NiSi (nickel silicide) in Pnma, Rh randomly substituted for Ni, mean over directions with stationary atoms, defect-to-lattice-site ratio 12.0:100, or 24% of the nickel positions | PBEsol + Kubo-Greenwood (remark: a cell changed shape, which a film might not allow) | residual electrical resistivity: 43.3 μΩ·cm | concentration-normalised residual resistivity of the defects: 3.6 μΩ cm per % of sites
IrSi (iridium silicide) in Pnma, Rh diffusion by exchange with a vacancy, Ir-substitutional, in a pair with V_Ir, axes chosen so that c > a > b | RPBE on r2SCAN geometries (remark: not checked against measurements; an upper bound; activation energies built on it missed their lab check) | diffusion barrier along [010]: 2.56 eV | upper limit on the migration energy for diffusion in all three dimensions: 2.73 eV | highest saddle-point energy for solute jumps, relative to the most stable solute–vacancy pair: 2.34 eV
zinc-blende Si0.5Ge0.5, Se-on-Si substitution, an ordered alloy, charge +1, spin 1/2, about Td symmetry, nucleus: Ge with 3 Si at 2.38 to 2.39 Å and 1 Se at 2.60 Å, with the most spin, mean of 4 alike | PBEsol on HSE06 geometries (remark: the isotropic part lacks core polarization) | isotropic ⁷³Ge hyperfine constant: -9.93 MHz | ⁷³Ge anisotropic hf coupling A_aniso (A∥ = A_iso + 2A_aniso): -5.44 MHz
bare (-111) surface of monoclinic HfO2, reaction H2 → H* + H* (dissociative adsorption), simulation cell of area 1.31 nm² | r2SCAN+rVV10 (remark: this method missed its lab check on barriers) | activation energy Ea measured from the adsorbed state: 0.70 eV | ΔETS (vs. separated reactants): 0.49 eV | barrier ΔE‡ to the back reaction: 0.31 eV | effective activation barrier E_eff (maximum height of any state above any preceding state): 0.70 eV
cleavage of fluorine from surface-bound SiF2N(CH3)2, with SiFN(CH3)2 and F both staying adsorbed, on Mo5Si3(110) terminated by silicon | RPBE//rev-vdW-DF2 (remark: not checked against measurements) | reaction energy at infinite separation of the adsorbed species: 0.14 eV
OH-terminated amorphous SiO2 (4.1 OH nm⁻²), band of the C-H stretch of CH bonded to two C and Hf (5 modes per cell) at the reacting site after the step O-H* + (O)2Hf(C5H5)(NMe2)* → (O)3Hf(C5H5)* + HNMe2 (earlier: HfCp(NMe2)3 binds at O-H and loses NMe2 as HNMe2, then the grafted group loses NMe2 as HNMe2 to another O-H), simulation cell of 1.5 nm² | rev-vdW-DF2 (remark: one small patch, and a learned potential made the glass; the product may have lower forms) | average length of the stretching bonds: 1.089 Å
layered hexagonal (held flat) GaN with Be on 12.5% of the cation sites and Hf on 12.5% of the cation sites, stress-free, one quasi-random Ga36Be6Hf6N48 cell | LDA (remark: not checked against measurements) | energy difference from the wurtzite phase, E − E_wurtzite: 319.6 meV per formula unit
AlN (aluminum nitride), S-on-N substitution, charge 0, spin 1/2, about Cs symmetry, nucleus: Al with 4 N at 1.88 to 1.91 Å, 3.26 Å from the atom with the most spin | HSE06 (remark: the isotropic part lacks core polarization) | isotropic hyperfine parameter a for ²⁷Al: 46.7 MHz | axial part b of the aluminum-27 hyperfine interaction (A∥ = A_iso + 2b): 1.44 MHz
reactant complex of Ta(N(CH3)2)5 + OH → Ta(CH3NCH2)(N(CH3)2)4 + H2O (gas-phase abstraction), doublet state | ωB97M-V//ωB97X-D3(BJ) (remark: not checked against measurements) | 298 K enthalpy referenced to the isolated reactants: -215.8 kJ mol⁻¹
(CH3)2NNH2(ads) → N(CH3)2(ads) + NH2(ads) on Pt(111) | harmonic transition-state theory on rev-vdW-DF2 (remark: this method missed its lab check on barriers; no saddle was found on the path) | log₁₀ of the forward rate constant kf (s⁻¹) at 200 °C: 8.9 | log₁₀ of the forward rate constant kf (s⁻¹) at 300 °C: 9.9 | log₁₀ of the forward rate constant kf (s⁻¹) at 400 °C: 10.7 | lg(k_rev/s⁻¹) at 300 °C, site-normalised, unit coverages: 7.4 | log10 of the reactive uptake coefficient per gas-surface collision at T = 300 °C: 0.0
adsorbate-free α-Al2O3(1-102), ordered monolayer of the amine C18H39N (R-NH2 → RNH2*, R = octadecyl), 2.74 molecules/nm², 2 per cell | rev-vdW-DF2 (remark: not checked against measurements) | reaction energy per molecule relative to the uncoated surface and gas-phase molecules (negative = favorable): -3.11 eV | areal reaction energy ΔE/A (uncoated surface and gas as reference, ΔE < 0 favorable): -8.5 eV/nm²
amorphous InGaZnO_x (In/Ga/Zn molar ratio 1/2/1), O atom (bonded to 1 In, 1 Ga and 1 Zn; 3.22 Å from the defect) at an O vacancy (charge 0; the missing O was bonded to 1 In, 1 Ga and 1 Zn; nearest metals Ga at 1.7 Å, In at 1.8 Å, Zn at 1.9 Å, Ga at 3.7 Å and In at 4.0 Å) | LAK on r2SCAN geometries (remark: such values missed their lab check; a learned potential made the glass) | C_Q(¹⁷O): 3.76 MHz
zircon (ZrSiO4), pair made of a vacancy on the O sublattice and an Al-on-Si substitution, q = +2, S = 1/2, approximately C1 symmetry | DD-PBE0 on HSE06 geometries | summed spin population Σρ(Al): 0.00 electrons | summed spin population Σρ(O): 1.02 electrons | summed spin population Σρ(Si): 0.00 electrons | summed spin population Σρ(Zr): -0.02 electrons
third transition state in the aqueous cleavage of the Si-N bond of Si(NHSiH3)2(NH2)-NHSiH3 (a cluster model of silicon nitride) by two HF, 3 further explicit waters, etchant at 1 mol/L, its parts already together, associative path; at this point: Si-N breaks | ωB97M-V/SMD//B3LYP-D4 | Wiberg index of the scissile Si–N bond to the leaving group: 0.19 | IAO net charge q(Si) of the central atom: 1.83 e | leaving-nitrogen IAO charge: -0.98 e
the reaction Ti(N(CH3)2)3(Cp)* + H* → Ti(N(CH3)2)3* + CpH* on Si-terminated C54-TiSi2(111) precovered with 13.2 H per nm², 1.82 nm² cell | optB88-vdW//rev-vdW-DF2 (remark: the same calculation in rev-vdW-DF2 missed its lab check on clean surfaces' barriers; the layer has a lower arrangement that the search missed; the surface itself rearranges; the layer rearranges into a lower form than its reference; the search may have missed a lower arrangement of the layer; may include a further rebuilding of the surface; the clean surface's value is doubtful; the barrier may be too low, as DFT didn't follow the whole path; only an estimate, as no saddle converged; it binds differently on the clean surface; the clean surface's cell may differ in width) | transition-state destabilization relative to the clean surface, both energies referenced to the gas (positive = less stable): -0.13 eV
molecular N2 interstitial defect in amorphous InZnO (In/Zn = 2/1) | r²SCAN (remark: a learned potential made the glass; not checked against measurements; a lower hop is often missed; one hop doesn't show how mobile it is) | site-to-site standard deviation of the lowest activation energy for a single N2 hop (sites beside voids, charge 0): 0.49 eV
ZnS (zinc sulfide) in F-43m, substitutional Li on the Zn site at the S-core 30° Shockley partial, Burgers vector 1/6⟨112⟩, line along ⟨110⟩, glide plane (111), core structure: glide set, unreconstructed, one defect per 15.2 Å of line | HSE06 on r2SCAN geometries (remark: not checked against measurements; includes the potential of a charged line, which depends on the cell) | Fermi level above the bulk VBM at which the defect at the core changes between charge states +1 and -1: 1.87 eV
Ti72Si18C10 (amorphous), prepared by the melt-quenching technique | PBEsol (remark: a learned potential made the glass) | DOS(EF): 0.98 states/(eV atom)
β-Ga2O3 in C2/m, Ca-on-Ga substitution, Ga site with O coordination number 6 and average bond distance 2.00 Å, supercell moment 2 μB for charge +1, 1 μB for charge 0, metastable atomic arrangement for charge 0 | DD-r2SCAN + one-dimensional multiphonon theory with HSE06 coupling (remark: the carrier changes its orbital on the way; the host also self-traps holes; from an extrapolated curve; near or past the s-wave limit, so it only shows fast capture; such values missed their lab check badly, and real capture can be far faster) | direct non-radiative multiphonon capture cross-section for holes at 300 K, defect initially in charge state 0: 1.9e-14 cm²
ordered In0.25Al0.75As in P-43m, Ti-on-In substitution, ordered alloy, elemental reference states for all atomic chemical potentials | r2SCAN with HSE06 band edges (remark: not checked against measurements) | defect formation energy at mid-gap: 0.30 eV | energetically most favorable charge state, Fermi level halfway between VBM and CBM: 0.00 e
m-ZrO2(001), clean surface, etch step PF3(g) → F (on 2 Zr) + PF2 (on 1 O and 1 Zr), with the surface's Zr-O parted (PF3 breaking its P-F bond), cell area 1.07 nm² | RPBE//r2SCAN+rVV10 (remark: not checked against measurements; the surface is metastable, as it has a lower form) | binding energy of the reactant on the surface before reaction (negative if bound): 0.17 eV | ΔE_rxn (separated reactants → product): -1.85 eV
Ru48Si12N40 (amorphous), melt-quenched, static structure | LDA + Kubo-Greenwood on PBEsol geometries (remark: the same calculation in r2SCAN missed its lab check on glasses; some light atoms bonded to each other; quenched so fast that a real film may be bonded otherwise; not fully relaxed; a learned potential made the glass) | residual electrical resistivity: 240 μΩ·cm
dissociation of adsorbed SiH4 into SiH3* and H* on Si-terminated WSi2(112) (tetragonal phase) bearing 4.0 N(CH3)2 per nm², A = 1.24 nm² | rev-vdW-DF2 | transition-state Si–H bond length for the bond being broken: 1.81 Å | ν‡ (magnitude of the imaginary frequency, fixed slab): 292 cm⁻¹ | q_ads(TS), net Bader charge: -0.43 e | ZPE correction to Ea,fwd: -0.04 eV
ferroelectric o-phase (Pca21) Hf0.5Zr0.5O2 (001) layer between two grounded Ta-terminated TaN (111) contacts, 8 cation planes thick, ordered alloy, rock-salt TaN strained to fit the film, abrupt single-domain model, polarization counted from cubic fluorite, with 1/2 F added for each outermost cation at its top interface | spin-polarized r2SCAN+rVV10 on geometries relaxed without spin (remark: not checked against measurements; an electrode reconstructed) | energy difference between polarization states (up minus down): -0.06 J/m^2